Simulation summary

Within DFT-PBEsol, the Zr2Ti2C3N(11-20) surface (R-3m, no. 166) (t_film = 4.7 Å) is found to have a density of states N(E) averaged over approximately E_F ± 0.2 eV of 0.428 states/eV per atom. Within BEEF-vdW, Mg2Sc3Pd4 (P-3m1) is found to have a density of states N(E) averaged over approximately E_F ± 0.2 eV of 0.761 states/eV per atom. Within rev-vdW-DF2, the zirconium niobium telluride ZrNbTe4 (C2/m, no. 12) is found to have a density of states N(E) averaged over approximately E_F ± 0.2 eV of 0.578 states/eV per atom. The (100) surface plane of Fe-Co-Ni compound FeCo4Ni8 (C2/m, no. 12) (t_film = 11.6 Å) was studied in DFT (r2SCAN), where its density of states N(E) averaged over approximately E_F ± 0.2 eV equals 0.885 states/eV per atom, its near-E_F spin polarization equals -67.61 % and its largest on-site spin moment equals 3.045 μB. Within DFT (LDA), the (11-20) surface plane of lanthanum scandium selenide LaScSe2 (R-3m, no. 166) (t_film = 15.9 Å) is found to have a density of states N(E) averaged over approximately E_F ± 0.2 eV of 0.641 states/eV per atom. The (11-20) surface plane of calcium niobium oxide CaNbO3 (R3c, no. 161) (t_film = 8.3 Å) was studied in hybrid DFT (HSE06), where its density of states N(E) averaged over approximately E_F ± 0.2 eV equals 0.236 states/eV per atom. Within optB86b-vdW, the (100) surface plane of titanium rhodium silicide Ti2RhSi2 (P4/mbm, no. 127) (t_film = 12.2 Å) is found to have a density of states N(E) averaged over approximately E_F ± 0.2 eV of 0.603 states/eV per atom. Within DFT-PBEsol, the (100) surface plane of Co-Ag-Cu compound CoAg3Cu2 (C2/m, no. 12) (t_film = 8.2 Å) is found to have a density of states N(E) averaged over approximately E_F ± 0.2 eV of 0.830 states/eV per atom, a near-E_F spin polarization of -58.32 % and a largest on-site spin moment of 1.457 μB. The (110) surface of ScHfAg (Pnma) (8.5 Å film) was studied in HISS, where its density of states N(E) averaged over approximately E_F ± 0.2 eV equals 0.552 states/eV per atom. Within DFT (LDA), a (0001) film of BaPb3 (about 14 Å thick) is found to have a density of states N(E) averaged over approximately E_F ± 0.2 eV of 0.461 states/eV per atom. Within DFT-PBEsol, a slab model of the (110) surface of W-Ir-Co compound WIr3Co2 (slab thickness of about 8 Å, indexed in the ordered cell, Co atoms nearest the surface replaced with Cu) is found to have a density of states N(E) averaged over approximately E_F ± 0.2 eV of 1.237 states/eV per atom, a near-E_F spin polarization of -15.26 % and a largest on-site spin moment of 0.965 μB. Within DFT-PBEsol, the (110) surface of BaCd (Pm-3m) (5.9 Å film) is found to have a density of states N(E) averaged over approximately E_F ± 0.2 eV of 1.255 states/eV per atom. Within DFT (LDA), the (010) surface plane of Sc-Ni-Zn compound Sc2Ni2Zn (Immm, no. 71) (t_film = 10.2 Å) is found to have a density of states N(E) averaged over approximately E_F ± 0.2 eV of 0.872 states/eV per atom. the scandium bismuth selenide Sc5BiSe4 (Immm, no. 71) was studied in BEEF-vdW, where its density of states N(E) averaged over approximately E_F ± 0.2 eV equals 0.609 states/eV per atom. Within DFT-PBEsol, a slab model of the (001) surface of Co-Ni compound CoNi2 (~10 Å thick) is found to have a density of states N(E) averaged over approximately E_F ± 0.2 eV of 1.470 states/eV per atom and a largest on-site spin moment of 1.974 μB. Within BLYP, the Sr-Ir-Rh-Ga compound SrIrRh2Ga4 (R-3m, no. 166) is found to have a density of states N(E) averaged over approximately E_F ± 0.2 eV of 0.411 states/eV per atom. The (100) surface of VRh (Cmmm) (14.4 Å film) was studied in vdW-DF, where its density of states N(E) averaged over approximately E_F ± 0.2 eV equals 1.200 states/eV per atom. The (010) surface plane of La-Ni-Al compound LaNi2Al5 (Immm, no. 71) (t_film = 14.0 Å) was studied in DFT-PBEsol, where its density of states N(E) averaged over approximately E_F ± 0.2 eV equals 0.428 states/eV per atom. The (110) surface of Ni3In4 (C2/m) (11.6 Å film) was studied in hybrid DFT (HSE06), where its density of states N(E) averaged over approximately E_F ± 0.2 eV equals 0.397 states/eV per atom. The (110) surface plane of Ti-Ta-Mo-Rh compound TiTaMoRh (F-43m, no. 216) (t_film = 6.6 Å) was studied in DFT (r2SCAN), where its density of states N(E) averaged over approximately E_F ± 0.2 eV equals 0.818 states/eV per atom. Within hybrid DFT (HSE06), TaVN (P3m1) is found to have a density of states N(E) averaged over approximately E_F ± 0.2 eV of 0.374 states/eV per atom and an avg. Fermi velocity v_F of 6.012 10⁵ m/s. Within hybrid DFT (HSE06), the Mn-Fe-Ni compound MnFe2Ni (P3m1, no. 156) is found to have a density of states N(E) averaged over approximately E_F ± 0.2 eV of 0.528 states/eV per atom, a near-E_F spin polarization of -53.06 % and a largest on-site spin moment of 3.959 μB. Within DFT (r2SCAN), the (10-10) surface of ScPd2In2 (P-3m1) (11.8 Å film) is found to have a density of states N(E) averaged over approximately E_F ± 0.2 eV of 0.516 states/eV per atom. Sc3SiN (P4/mbm, no. 127) was studied in hybrid DFT (HSE06), where its density of states N(E) averaged over approximately E_F ± 0.2 eV equals 0.711 states/eV per atom.